Calculated properties

When La2Ba2O2SeS2 (C2/m, no. 12) is calculated with r2SCAN+D3(BJ)-ATM (remark: doubtful), the directional harmonic mean hole mass ⟨1/m_h*⟩⁻¹ is 1.013 m_e.

We ran r2SCAN+rVV10 on sodium calcium tin chloride (Na2CaSnCl6) (R3, no. 146) and found that its directional harmonic mean hole mass ⟨1/m_h*⟩⁻¹ is 3.562 m_e.

When tin aluminum niobium oxide (Sn2AlNbO6) (Pmm2, no. 25) is calculated with DFT-LDA, the directional harmonic mean hole mass ⟨1/m_h*⟩⁻¹ is 0.471 m_e.

We ran r2SCAN meta-GGA on silver scandium indium selenide (Ag3Sc2InSe6) (C2/m, no. 12) and found that its directional harmonic mean hole mass ⟨1/m_h*⟩⁻¹ is 0.452 m_e and its ΔE_mix vs. R-3m AgScSe2 and R-3m AgInSe2 is 16.57 meV/atom.

We ran rVV10 on KHI2 (C2/c, no. 15) and found that its directional harmonic mean hole mass ⟨1/m_h*⟩⁻¹ is 0.681 m_e, its G_Hill is 3.11 GPa, its VRH-averaged elastic modulus E is 8.51 GPa, its polycrystalline Poisson's ratio ν (Hill average) is 0.367 and its longitudinal sound speed in the polycrystalline material is 2.126 km/s.

We ran vdW-DF-C09 on Cd3HgMg2S3Te3 (P31m, no. 157) and found that its directional harmonic mean hole mass ⟨1/m_h*⟩⁻¹ is 0.264 m_e, its G_Hill is 10.39 GPa, its VRH-averaged elastic modulus E is 29.19 GPa, its maximum phonon frequency at Γ (simulation cell) is 361.6 cm^-1, its polycrystalline Poisson's ratio ν (Hill average) is 0.405 and its longitudinal sound speed in the polycrystalline material is 3.553 km/s.

When Mg2Al2S2Se3 (P-3m1) is calculated with MGGAC, the directional harmonic mean hole mass ⟨1/m_h*⟩⁻¹ is 0.656 m_e.

We ran HSE06+D3(BJ) on Sb3AsO4F4 (P1, no. 1) (remark: doubtful: it relaxed to a cell whose proportions differ from the given one's by over 8%) and found that its directional harmonic mean hole mass ⟨1/m_h*⟩⁻¹ is 1.433 m_e, its G_Hill is 10.97 GPa, its VRH-averaged elastic modulus E is 25.34 GPa, its maximum phonon frequency at Γ (simulation cell) is 780.6 cm^-1 and its polycrystalline Poisson's ratio ν (Hill average) is 0.155.

When magnesium zinc cadmium selenide (MgZn5CdSe7) (Cm, no. 8) is calculated with r2SCAN meta-GGA, the directional harmonic mean hole mass ⟨1/m_h*⟩⁻¹ is 0.372 m_e.

We ran AM05 on Y2B2O4SeS (Cm, no. 8) (remark: doubtful) and found that its directional harmonic mean hole mass ⟨1/m_h*⟩⁻¹ is 0.795 m_e.

We ran r2SCAN meta-GGA on cesium lithium tin sulfide (CsLiSnS2) (C2/m, no. 12) and found that its directional harmonic mean hole mass ⟨1/m_h*⟩⁻¹ is 1.496 m_e and its maximum phonon frequency at Γ (simulation cell) is 427.8 cm^-1.

We ran DFT (PBEsol) on Li2CsCl2I (P2_1/m, no. 11) (remark: doubtful) and found that its directional harmonic mean hole mass ⟨1/m_h*⟩⁻¹ is 2.098 m_e.

We ran mBJ on LuH2S2Cl (P2_1/m, no. 11) (remark: doubtful) and found that its directional harmonic mean hole mass ⟨1/m_h*⟩⁻¹ is 1.143 m_e.

When Tl2HSBr (P4mm, no. 99) is calculated with r2SCAN meta-GGA, the directional harmonic mean hole mass ⟨1/m_h*⟩⁻¹ is 0.397 m_e.

We ran r2SCAN+D3(BJ) on BaCa2Ta2O8 (R3m) (remark: doubtful) and found that its directional harmonic mean hole mass ⟨1/m_h*⟩⁻¹ is 2.789 m_e.

When scandium indium aluminum nitride (Sc2InAl3N6) (P-3m1, no. 164) is calculated with DFT (PBEsol), the directional harmonic mean hole mass ⟨1/m_h*⟩⁻¹ is 0.639 m_e, the G_Hill is 151.8 GPa, the VRH-averaged elastic modulus E is 372.4 GPa, the stiffness matrix element C11 is 453.2 GPa and the stiffness matrix element C12 is 129.3 GPa.